Calculations on a neutral Se vacancy (site 1 of 2) in Cd8S3Se3Te2 (space group Pm) (32-atom cell) with r2SCAN yield a mean outward NN displacement Δr around the defect of -0.295 angstrom and a greatest distance moved by any host atom of 0.796 angstrom.